Calculated properties

| formula | space group | system | functional | remark | result |
|---|---|---|---|---|---|
| bixbyite indium(III) oxide | - | cadmium atom occupying an indium lattice site (Cd<sub>In</sub>), on In bonded to 6 O at 2.19 Å on average, magnetization 1 μB per cell at charge 0 and 0 μB per cell at charge -1 | HSE06 | such values missed their lab check | emission width at 0 K (electron capture at charge 0) 0.43 eV |
| bare θ-TaN(0001), ending in Ta | - | O atom (in C3H7O; bonded to C, and to 3 Ta of the surface) of reacted iPrOH (split into C3H7O (on Ta) and H (on Ta)), coverage = 1.12/nm2 | PBEsol ΔSCF on r2SCAN+rVV10 geometries | not checked against measurements; the surface is metastable, as it has a lower form; other products may be lower | core-level O 1s binding-energy shift (relative to O bonded to H and C in gaseous iPrOH, after adding the adsorbate-free surface's work function) -0.69 eV |
| a-In-Ga-O (cation ratio In:Ga = 1:1) | - | In atom (bonded to 4 O; 3.26 Å from the defect) at an O vacancy with one H 2.6 Å away (charge -1; as H on metal; the missing O was bonded to 2 In and 1 Ga; the metals nearest to the vacant site are Ga at 1.6 Å, In at 1.9 Å, In at 2.0 Å, Ga at 3.6 Å and In at 3.7 Å) | r2SCAN | such values missed their lab check, which had only other elements; a learned potential made the glass; metals trap two of the electrons, and in HSE06 such forms are almost never as stable as charge +1 | quadrupole coupling C_Q of ¹¹⁵In -340 MHz; field-gradient asymmetry η 0.70 |
| pristine Al(111) | - | ordered monolayer of the alcohol C10H5F17O (R-OH → RO* + ½ H2, R = 1H,1H,2H,2H-perfluorodecyl), Γ = 2.9 molecules nm⁻², 1/cell | BEEF-vdW on rev-vdW-DF2 geometries | not checked against measurements | work function of the uncoated surface 4.26 eV |
| interstitial O in amorphous In-Ga-Zn oxide (In:Ga:Zn = 2:1:1) | - | at a site where it rests at charge 0 as a peroxide ion, with O bonded to In at 2.25 Å, In at 2.27 Å, In at 2.28 Å, and O bonded to In at 2.15 Å, In at 2.59 Å | r2SCAN | a learned potential made the glass; not checked against measurements, and a related check on crystals missed; a single hole may be bound too weakly; one site in one model; a lower form of another sort isn't counted | effective correlation energy U -0.39 eV |
| amorphous InGaZnO_x (In/Ga/Zn molar ratio 1/3/2) | - | In atom (neighbours O at 2.08, 2.09, 2.10, 2.13 and 2.22 Å; nearest metal Zn at 3.11 Å), quenched, defect-free, sample ID 6 | r2SCAN ΔSCF | not checked against measurements; a learned potential made the glass | core-level In 3d binding-energy shift (relative to its element's mean in the defect-free film) 0.01 eV |
| CH<sub>3</sub>NCH* → CH<sub>3</sub>N* + CH* on aluminum-terminated D0₂₃-phase ZrAl<sub>3</sub>(110) | - | - | optB88-vdW//rev-vdW-DF2 | the same calculation in rev-vdW-DF2 missed its lab check | activation barrier from the adsorbed reactant 0.87 eV |
| an adlayer of NH3 on Al/Cu-terminated θ-CuAl2(101) | - | 1.41 nm² cell | harmonic free energies on RPBE//rev-vdW-DF2 | not checked against measurements; rough, and ignores reactions | equilibrium coverage (200 °C, under 10 Pa of NH3) 0.0 per nm²; equilibrium coverage (300 °C, under 10 Pa of NH3) 0.0 per nm²; equilibrium coverage (400 °C, under 10 Pa of NH3) 0.0 per nm² |
| a free-standing (011) film of 8 cation layers cut from polar orthorhombic (Pca21) HfO2 | - | polar axis c, 1×2 cell, with 1 × (OH⁻ added on the positive face and H⁺ added on the negative face) per 74 Å² cell | PBEsol on r2SCAN+rVV10 geometries | not checked against measurements; sensitive to the arrangement of H | vacuum level at the polarization's positive face minus that at its negative face -0.36 eV |
| gas-phase reaction Al(CH3)I2 → Al(CH3)I + I | - | - | a collision-limit estimate on CCSD(T)//PBE0-D3(BJ) with Lindemann falloff | not checked against measurements | log10 of an upper bound on the rate constant in s⁻¹ (300 °C, in 100 Pa of N2) -14.7 |
| clean Si<sub>0.5</sub>Ge<sub>0.5</sub>(100)-p(2×2) with buckled dimers | - | surface Si atom (bonded to Si and 2 Ge, and to Cl and Ti of the adsorbate; 0.7 Å below the adsorbate-free surface's top heavy atom) beside reacted TiCl4 (split into Cl3Ti (on Ge and Si) and Cl (on Si)), coverage = 0.82/nm2 | r2SCAN ΔSCF on r2SCAN+rVV10 geometries | its lab check passed, but had no case like this; one random arrangement of the alloy; other products may be lower | core-level Si 2p3/2 binding energy (from the vacuum level of the adsorbate-free surface, calibrated to one measured line) 105.06 eV; core-level Si 2p3/2 binding-energy shift (relative to the substrate's own line) 0.85 eV; initial-state part of the Si 2p3/2 shift (relative to the substrate's own line) 0.77 eV; final-state (screening) part of the Si 2p3/2 shift (relative to the substrate's own line) 0.08 eV |
| cubic yttria | Ia-3, cubic | germanium atom occupying an yttrium lattice site (Ge<sub>Y</sub>), charge 0, spin 1/2, on the Y site with 6 O at a mean 2.28 Å, about C3 symmetry, nucleus: Y with 6 O at 2.27 to 2.32 Å, 5.45 Å from the atom with the most spin, mean of 3 alike | DD-PBE0 on HSE06 geometries | this charge is never the stable one | net spin on the atom (in its Voronoi cell) 0.000 electrons |
| (101)-oriented α-cristobalite SiO<sub>2</sub> with a single-silanol surface concentration of 4.9 × 10¹⁴ cm⁻² | - | Hf atom (in C8H21HfN2S; bonded to 2 N and S, and to 2 O of the surface) of the adsorbed product of the step O-Hf(NEt2)3* + H2S → O-Hf(NEt2)2(SH)* + HNEt2 (earlier: Hf(NEt2)4 binds at O-H and loses NEt2 as HNEt2), coverage = 0.61/nm2 | PBEsol ΔSCF on r2SCAN+rVV10 geometries | its lab check passed, but had no case like this; its calibration, in a metal, may not carry over; the product may have lower forms; less sure for a transition metal in a compound | core-level Hf 4f7/2 binding energy (from the vacuum level of the adsorbate-free surface, calibrated to one measured line) 20.67 eV |
| scission of the B–O bond in the borosilicate glass model cluster B(OH)<sub>2</sub>-OSi(OH)<sub>3</sub> by aqueous HF<sub>2</sub>⁻ | - | cluster-continuum, 1 added explicit waters, etchant at 1 M, addition–elimination via an adduct | LC-ωPBE-D3(BJ)/SMD//B3LYP-D4 | this method missed its lab check; with so few waters the barrier may be far off | Gibbs energy barrier at 25 °C (largest rise from the reactants or any minimum reached first) 54.2 kJ/mol; log10 of the Eyring rate per bond in s⁻¹ (25 °C, 1 mol/L of etchant) 3.3 |
| OsAl | Pm-3m | Ir on Os's site, rich limits set by the pure elements or spontaneous vacancies, ignoring other compounds | RPBE on r2SCAN geometries | not checked against measurements | solution energy (Os-rich, Ir from bulk Ir) -1.23 eV; solution energy (Al-rich, Ir from bulk Ir) -1.95 eV |
| V2N | P-31m | Re migration by the interstitial mechanism | r2SCAN | not checked against measurements | migration barrier (within the (001) plane) 1.71 eV; upper bound on the migration barrier (in all three dimensions) 2.46 eV; solution energy at the highest saddle (against bulk Re) 7.80 eV |